Simulation summary

When ZnCo6GeC2 (No. 123) (+0.8% biaxial strain in the (001) plane) is calculated with PET-OMAD-S (machine-learned potential), the mean atomic volume is 10.1 A^3/atom.
We ran SevenNet-l3i5 (machine-learned potential) on MoW (Cmmm) and found that its mean atomic volume is 16.1 A^3/atom.